First-principles data

compound	case	functional	remark	result
As dangling bond (backed by one Al, one Ga and one In) with added OH near the interface of Al2O3 on As-terminated In0.5Ga0.5As(001)	depth 1.1 Å in the In0.5Ga0.5As, upper As-terminated (001) face against Al2O3, interface 1	HISS	one site in one model; the site was built around H, so may be tight; a lower structure may be missing; the passivant doesn't stay bonded at the defect; the defect moves or rebonds away from this site; not checked against measurements	passivation reaction energy (negative if exothermic) exchanging atoms with O2 molecules and H2 molecules (Fermi level at mid-gap of In0.5Ga0.5As) -3.70 eV; passivation reaction energy (negative if exothermic) from H2O, releasing 1/2 H2 (Fermi level at mid-gap of In0.5Ga0.5As) -0.94 eV
Si dangling bond (backed by two Si and one O) with added OH near the interface of HfO2/SiO2 on Si(001)	bottom interface Si(001)/SiO2, no. 4, 0.5 Å on the Si side	HISS	one site in one model; the site was built around H, so may be tight; a lower structure may be missing; not checked against measurements	passivation reaction energy (negative if exothermic) exchanging atoms with O2 molecules and H2 molecules (Fermi level at mid-gap of Si) -5.03 eV; passivation reaction energy (negative if exothermic) from H2O, releasing 1/2 H2 (Fermi level at mid-gap of Si) -2.27 eV